- F_O in the TiN(111)/a-HfO2/TiN(111) stack with 5.2 excess O per nm², 1.9 Å from the outermost electrode layer at interface 1, site with 1 Hf + 3 Ti nearest neighbours, areal density 8.6×10¹³ cm⁻²: HSE06 hybrid DFT (remark: one site in one model; the defect moves or rebonds away from this site; includes a wider rearrangement of the stack; another form of the defect shifts it differently; run without spin; only its sign was checked against measurements) shift of the electron barrier (positive if the effective work function rises) 0.63 eV